Simulation summary

Formula	Symmetry	System	Theory	Remark	Result
aqueous conversion of [In(CH5N)(H2O)5]³⁺ (octahedral, singlet, ligand bound by 1 amine N) to [In(CH5N)(H2O)6]³⁺ (pentagonal bipyramidal, singlet, ligand bound by 1 amine N)	-	balanced by liquid water; ligand, in any protonation state: methylamine	PBE0-D3(BJ)/SMD//B3LYP-D4 with no outer waters	not checked against measurements	standard Gibbs energy change at 25 °C 17.2 kJ/mol
H_i point defect near the interface of a-ZrO$_2$ on a-Al$_2$O$_3$	-	0.6 Å deep in the amorphous Al$_2$O$_3$ measured from interface #1, number of bonds: 1 to O for charge +1 e, 1 to Al and 1 to Zr for charge -1 e	HSE06	one site in one model	net spin moment (charge state +1) 0.00 μB; length of the H atom's shortest bond, to O (charge state +1) 0.981 Å; intrinsic atomic orbital (IAO) charge of the H atom (charge state +1) 0.38 e
an adlayer of BH on Ir(111)	-	1.03 nm² cell	RPBE//rev-vdW-DF2	-	mean formation energy per adsorbate (15.5 per nm², against BH3(g) and H2(g)) -1.66 eV; mean formation energy per adsorbate (17.4 per nm², against BH3(g) and H2(g)) -1.44 eV; mean formation energy per adsorbate (21.3 per nm², against BH3(g) and H2(g)) -1.12 eV; mean formation energy per adsorbate (23.3 per nm², against BH3(g) and H2(g)) -0.95 eV
FeSi2	P4/mmm	randomly placed Fe atoms on Si sites, 6.2 per 100 lattice sites, or 9% of the Si sites, begun with parallel moments	PBEsol	-	root-mean-square displacement of the atoms from their lattice sites 0.10 Å; largest principal strain against the perfect crystal at equal volume (in any cell, uncertain by up to 2 points) 1.6 %
amorphous InGaZnO_x (In/Ga/Zn molar ratio 2/1/2)	-	14 Ga atoms, quenched sample no. 2, free of defects	r2SCAN	not checked against measurements; a learned potential made the glass	mean initial-state Ga 1s binding-energy shift (of the 7 bonded to 4 O, relative to the mean of all) 0.02 eV; mean initial-state Ga 1s binding-energy shift (of the 7 bonded to 5 O, relative to the mean of all) -0.02 eV
Pt$_5$La	P6/mmm	r²SCAN geometry	r2SCAN	-	product ρλ of resistivity and mean free path (constant mean free path, along a) 14.6 ×10⁻¹⁶ Ω m²; product ρλ of resistivity and mean free path (constant mean free path, along c) 7.07 ×10⁻¹⁶ Ω m²; product ρλ of resistivity and mean free path (constant mean free path, from the conductivity's mean over directions) 10.8 ×10⁻¹⁶ Ω m²
oxygen vacancy in amorphous Ga$_2$O$_3$	-	180-atom model no. 5	HSE06 (relaxed in HSE06)	a learned potential made the glass; not checked against measurements	long-range migration barrier from the deepest site (charge +2) 2.12 eV
clean ($\bar{1}$11) surface of monoclinic ZrO$_2$	-	ordered monolayer of the carboxylic acid C11H5F17O2 (R-COOH → RCOO* + H*, R = 1H,1H,2H,2H-perfluorodecyl, H* on a surface anion), grafting density 2.25 molecules/nm², 1 per simulation cell	rev-vdW-DF2	this kind of calculation missed its lab check; such tilts were far too large	tilt of the tails from the surface normal 52 degrees
gaseous CoCl(CO)2	-	name: dicarbonylchlorocobalt	PBE0-D3(BJ)//ωB97X-D3(BJ)	the singlet is spin-contaminated, so the true gap is probably about twice this	electronic energy of the singlet relative to the triplet 0.52 eV
the reaction Rh(chd)* → Rh* + chd* on Rh(111)	-	chd: 1,3-cyclohexadiene	rev-vdW-DF2	this method missed its lab check; DFT didn't follow the whole path	activation barrier from the adsorbed reactant 0.70 eV
a-GaZnO (Ga:Zn = 2:1)	-	Ga atom (with a share of the trapped electrons; neighbours O at 1.88, 1.89 and 1.90 Å; nearest metal Ga at 2.42 Å; 3.06 Å from the defect) at an O vacancy holding one H (charge -1; as H on metal; the missing O was bonded to 3 Ga; nearest metals Ga at 1.8 Å, Ga at 2.4 Å, Ga at 2.5 Å, Ga at 2.6 Å and Zn at 3.0 Å)	HSE06 on r2SCAN geometries	such values missed their lab check; a learned potential made the glass; metals trap two of the electrons, and in HSE06 such forms are almost never as stable as charge +1	quadrupole coupling C_Q of ⁷¹Ga -12.2 MHz; field-gradient asymmetry η 0.52
bare Ru(0001)	-	reaction HfCp(NMe2)3 → C11H22HfN3* + H* (by C-H scission; HfCp(NMe2)3 = (cyclopentadienyl)tris(dimethylamido)hafnium) at a full inhibitor layer of butanethiol (bound by BuSH → C4H9S* + ½ H2; 5.7 per nm²), less one molecule per cell,, 1.57 nm² cell	r2SCAN+rVV10	not checked against measurements; a higher saddle may lie on the way; an unconfirmed saddle	transition-state energy (relative to the separated reactants) 1.77 eV; activation barrier (from the adsorbed state) 2.51 eV; shift of the transition-state energy by the inhibitor (inhibited less uninhibited surface, each at its best site) 4.82 eV
Si(001)-(2×1) surface terminated with hydrogen except at the reaction site	-	band of the bend of SiH bonded to Cl and two Si (mixed with the wag of SiH2 bonded to two Si; the lower in wavenumber of 2 such; one mode per cell) at the reacting site before the step Cl* + H* → HCl(g) (with both atoms from the first of two neighbouring top atoms that aren't dimerised (SiH-Cl and SiH-H); each site atom also has an outer H), supercell cross-section 2.4 nm²	rev-vdW-DF2	-	harmonic wavenumber 619 cm-1
sapphire (Al$_2$O$_3$)	-	Ir substitutional on Al, neutral defect, directionally averaged	r2SCAN + T-matrix and Boltzmann transport	this method missed its lab check	threshold defect concentration (lowering the lattice thermal conductivity at 300 K by 10%) 1.4e+19 cm⁻³; threshold defect concentration (lowering the lattice thermal conductivity at 300 K by 50%) 2.4e+20 cm⁻³
amorphous SiO2 with one OH group to six Si (modelled as Si36O75H6)	-	one Ar atom	transition-state theory on r2SCAN on r2SCAN+rVV10 geometries	not checked against measurements; the glass is a bond-switching model; uncertain by an order of magnitude or more; a real film may be far more permeable	log10 of the permeability in mol/(m s Pa) (dilute gas, 25 °C, median over 5 cells) -33.5; log10 of the permeability in mol/(m s Pa) (dilute gas, 200 °C, median over 5 cells) -26.3; log10 of the permeability in mol/(m s Pa) (dilute gas, 400 °C, median over 5 cells) -22.6
O-site F dopant in a-InGaZnO$_4$	-	O site, original bond lengths 1.82 Å (Ga), 2.10 Å (In), 2.11 Å (In)	DD-PBE0	a learned potential made the glass; not checked against measurements; one site in one model	reaction energy of filling the O vacancy (negative if favourable) (from ½F2, charge 0 when empty and +1 when filled, Fermi level at the conduction band minimum) -4.35 eV; reaction energy of filling the O vacancy (negative if favourable) (from ½F2, charge +2 when empty and +1 when filled, Fermi level at the conduction band minimum) -5.42 eV
gas-phase reaction Ta(NtBu)(OtBu)3 → Ta(NtBu)(OH)(OtBu)2 + Me2C=CH2	-	-	transition-state theory on PBE0-D3(BJ)	not checked against measurements	log10 of the high-pressure rate constant in s⁻¹ (200 °C) -11.2; log10 of the high-pressure rate constant in s⁻¹ (300 °C) -6.7; log10 of the high-pressure rate constant in s⁻¹ (400 °C) -3.5
gaseous GeCl2(OH)⁻	-	singlet, anion of: dichloro(hydroxo)germanium	ωB97X-D3(BJ)	-	Hirshfeld charge on the Ge atom 0.08 e; Hirshfeld charge on each Cl atom -0.40 e; Hirshfeld charge on the hydroxo ligand -0.29 e
removal of one neutral chlorine atom from a free, rearranged ScCl$_3$(C$_2$H$_4$)⁺ ion to leave ScCl$_2$(C$_2$H$_4$)⁺	-	-	ωB97M-V//ωB97X-D3(BJ)	not checked against measurements	dissociation energy at 0 K 1.38 eV
Sn$_4$Pt	Ccce	structure optimized with r2SCAN, axes chosen so that b > a > c	HSE06	-	product ρλ of resistivity and mean free path (constant mean free path, along a) 28.0 ×10⁻¹⁶ Ω m²; product ρλ of resistivity and mean free path (constant mean free path, along b) 25.6 ×10⁻¹⁶ Ω m²; product ρλ of resistivity and mean free path (constant mean free path, along c) 23.9 ×10⁻¹⁶ Ω m²; product ρλ of resistivity and mean free path (constant mean free path, from the conductivity's mean over directions) 25.7 ×10⁻¹⁶ Ω m²
one Ir atom on free-standing pristine monolayer h-BN, at 2% biaxial tension	-	-	rev-vdW-DF2 on r2SCAN+rVV10 geometries	the same calculation in r2SCAN+rVV10 missed its lab check	binding energy (at its deepest site, against the free atom, positive if bound) 1.11 eV; energy relative to the free atom (at the transition state for passing through) 2.86 eV
gas-phase dissociative electron attachment e⁻ + n-C4F9 → n-C3F7 + CF2⁻	-	parent molecule: nonafluorobutyl radical	PBE0-D3(BJ)//ωB97X-D3(BJ)	not checked against measurements	thermochemical threshold energy at 0 K 2.02 eV
amorphous InGaZnO_x (In/Ga/Zn molar ratio 3/1/1)	-	Ga atom (with a share of the trapped electrons; neighbours O at 1.78, 1.92 and 2.02 Å; nearest metal Ga at 2.34 Å; 3.4 Å from the defect) at interstitial H (charge -1; as a hydroxyl; nearest metals Ga at 2.5 Å, In at 2.7 Å, In at 3.0 Å, In at 3.0 Å and In at 3.3 Å)	LAK on r2SCAN geometries	such values missed their lab check; a learned potential made the glass; it may ionize in a larger cell; metals trap two of the electrons, and in HSE06 such forms are almost never as stable as charge +1; includes a lasting rearrangement of the glass	quadrupole coupling C_Q of ⁷¹Ga -40.1 MHz; field-gradient asymmetry η 0.46
a free-standing (001) film of 7 cation layers cut from tetragonal (P42/nmc) HfO2	-	indexed on a 3.6 × 3.6 × 5.2 Å cell, bare	one-shot HSE06 on r2SCAN+rVV10 orbitals and geometries	not checked against measurements	surface energy (mean of both faces) 1.33 J/m²; energy relative to the bulk monoclinic (P21/c) phase 458.2 meV per cation; energy of the crystal that it was cut from relative to the bulk monoclinic (P21/c) phase 155.5 meV per cation
gaseous Zr(SiH3)(OMe)3⁺	-	doublet, cation of: trimethoxo(silyl)zirconium	ωB97X-D3(BJ)	-	Zr-Si distance 3.020 Å; Zr-O distance (center to ligand) 1.886 Å; O-Zr-O angle 116 degrees; smallest O-Zr-Si angle 101 degrees; largest O-Zr-Si angle 104 degrees
oxygen vacancy in amorphous In–Ga–O (In:Ga = 2:1)	-	average over samples, Fermi energy at the conduction band bottom, with respect to ½O$_2$	DD-PBE0	a learned potential made the glass; not checked against measurements	formation energy at the most stable site (charge +2) 2.00 eV; formation energy at the most stable site (charge 0) 2.37 eV
cubic GaAs	-	N–vacancy defect pair ($\mathrm{N_{As}}$–$\mathrm{Va_{Ga}}$), charge -2, spin 1/2, about C1 symmetry, nucleus: Ga with 4 As at 2.44 to 2.47 Å, 2.44 Å from the atom with the most spin	r2SCAN on HSE06 geometries	-	net spin on the atom (in its Voronoi cell) 0.007 electrons
loss of one O atom from adsorbed HCHO to the surface, forming CH$_2$* and O*, on Si-terminated NbSi$_2$(10$\bar{1}$2)	-	-	rev-vdW-DF2	this method missed its lab check; the surface itself rearranges	activation barrier from the adsorbed reactant 0.85 eV; energy of the transition state relative to the gas-phase reactant -1.06 eV
bromellite (BeO)	-	C at an interstitial site, ground-state configuration along the migration path	HSE06	a rival form or path lies close; not checked against measurements	lowest principal value of the elastic dipole (positive if it expands the crystal) (charge -2, Fermi level at the valence band top) 17.7 eV; middle principal value of the elastic dipole (positive if it expands the crystal) (charge -2, Fermi level at the valence band top) 27.6 eV; highest principal value of the elastic dipole (positive if it expands the crystal) (charge -2, Fermi level at the valence band top) 39.4 eV
Ca and Si co-doped wurtzite AlN (8.33% and 8.33% of cation sites, respectively)	-	(0001) film, +3% biaxial strain, one Al$_{40}$Ca$_4$Si$_4$N$_{48}$ SQS, lowest-barrier unconstrained switching path found, 48 f.u.	HSE06 on r2SCAN+rVV10 geometries	not checked against measurements	switching barrier 66.7 meV per formula unit
amorphous SiOCN with 11% H (modelled as Si40O40N18C10H14)	-	reaction Si-C + H2O → Si-OH + H-C of one molecule with one Si-C bond, at one 1.98 Å bond picked for a low transition state, with the attacked Si bonded to 3 O and 1 C, and the leaving C to 2 H and 2 Si at angles of 101°, 102° and 140° to the bond	PBE0-D3(BJ) on r2SCAN+rVV10 geometries	barely checked against measurements; the glass is a bond-switching model; probably about 0.2 eV too low, to judge by coupled cluster on molecules	transition-state energy (relative to the free gas and the empty glass) 0.65 eV; activation barrier (from the molecule's lowest state beside the bond) 0.48 eV
orthorhombic Pca2_1 ZrO$_2$ with Al and Ti on 12.5% and 6.25% of the cation sites and compensating V_O on 3.12% of the O sites	-	zero external stress, random alloy modelled by one Zr$_{26}$Al$_4$Ti$_2$O$_{62}$ SQS	PBEsol	not checked against measurements; uncertain, as one strain is very soft	Hill bulk modulus 158 GPa; Hill shear modulus 71 GPa